TaTi₂Sn₂Se₁₀ (P3m1, trigonal), As_Se defect (site 9 of 10), site fraction 1/30 | optB88-vdW | density of states within about 0.4 eV of the Fermi level: 0.391 states/eV per atom
TaNb₂WS₂O₆ (Cm, monoclinic) | optPBE-vdW | density of states within about 0.4 eV of the Fermi level: 0.370 states/eV per atom
TaW₂SnS₈ (Imm2, orthorhombic), Liᵢ⁰ defect, 24-atom supercell | r²SCAN+rVV10 (remark: doubtful: the cells may differ in a second way, such as a distortion that only some of them made, so their differences needn't come from the stated change) | density of states within about 0.4 eV of the Fermi level: 0.218 states/eV per atom
W₂Rh₉Ga (P4/mmm, tetragonal) | GAM | density of states within about 0.4 eV of the Fermi level: 0.756 states/eV per atom
L12 NbRu₃, As_Ru defect, site fraction 1/24 | r²SCAN | density of states within about 0.4 eV of the Fermi level: 0.941 states/eV per atom
SrZn₃Ga₉ (C2/m, monoclinic) | r²SCAN | density of states within about 0.4 eV of the Fermi level: 0.321 states/eV per atom
La₄CSe₃ (P2/c, monoclinic) | MS-PBEl | density of states within about 0.4 eV of the Fermi level: 0.380 states/eV per atom
Nb₂Ge (I4/mcm, tetragonal), Nᵢ⁰ defect, 24-atom supercell | MS-B86bl | density of states within about 0.4 eV of the Fermi level: 0.637 states/eV per atom
Au2Ag3 (C2/m) | r²SCAN+SOC | density of states within about 0.4 eV of the Fermi level: 0.251 states/eV per atom
UCo₂Ge₂ (Cmmm, orthorhombic), Sn_Ge defect (site 1 of 2), site fraction 1/12 | PBEsol | density of states within about 0.4 eV of the Fermi level: 1.658 states/eV per atom | spin polarisation near the Fermi level: 3.22 % | net spin moment of the cell: 6.889 μB | largest spin moment on one atom: 1.677 μB
LaYCu₂ (P4/mmm, tetragonal), V_Y⁰ defect, 32-atom supercell | mBEEF | density of states within about 0.4 eV of the Fermi level: 0.773 states/eV per atom
Ti₂FeIr₂PdAl₂ (P4̄m2, tetragonal), Ag_Ir defect (8-fold site), site fraction 1/8 | r²SCAN | density of states within about 0.4 eV of the Fermi level: 0.479 states/eV per atom | spin polarisation near the Fermi level: 14.40 % | net spin moment of the cell: 3.31 μB | largest spin moment on one atom: 1.751 μB
L12 AuCu₃, Re_Au defect, site fraction 1/8 | PBEsol | density of states within about 0.4 eV of the Fermi level: 0.378 states/eV per atom
Ti5Se4 (I4/m), Na substituting for Ti (7-fold site), 20% Na | HSE06 (remark: doubtful: this method may have relaxed the cell to another structure than the given one) | density of states within about 0.4 eV of the Fermi level: 0.465 states/eV per atom
SrCaSi4 (P-3m1), Sc substituting for Ca, 1 in 4 | HSE06 | density of states within about 0.4 eV of the Fermi level: 0.165 states/eV per atom
Ti₃Ir₂Sn₃ (P6̄2m, hexagonal), Zr_Ti defect, site fraction 1/9 | rev-vdW-DF2 | density of states within about 0.4 eV of the Fermi level: 0.722 states/eV per atom